Computed values

Crystal & Case & Theory & Remark & Result \\
\hline
thermally activated (plasma-free) ALD of MoSi$_{2}$ on tetragonal MoSi$_{2}$(112) with Si termination, half-cycles in the order MoF$_{5}$, Si$_{3}$H$_{8}$ & doses: 10 Pa for 2 s then 100 Pa for 10 s, with 5 s purges & a mean-field microkinetic model on optB88-vdW//rev-vdW-DF2 (worse than guessing on published processes) & this model missed its lab check; growth from the precursor alone may be false; saturation is unsure, as dense layers rebuild the surface; unlimited, CVD-like growth from an endless supply of gas; the amount may depend on the film's assumed reach & net Mo gain per ALD cycle at a substrate temperature of 300 °C 7.1 atoms/nm²; net Si gain per ALD cycle at a substrate temperature of 300 °C 14 atoms/nm² \\
molybdenum thermal ALD on Mo(110), precursor MoOF$_{4}$, second reactant CH$_{3}$CH$_{2}$I, third reactant H$_{2}$ & doses: 10 Pa for 2 s then 100 Pa for 10 s then 100 Pa for 10 s, with 5 s purges & a mean-field microkinetic model on rev-vdW-DF2 (worse than guessing on published processes) & this model missed its lab check; saturation is unsure, as dense layers rebuild the surface; by-products leave only because the model's crowding weakens their binding; self-limited growth, with solid MoC favoured & net Mo gain per ALD cycle at a substrate temperature of 400 °C 0.59 atoms/nm² \\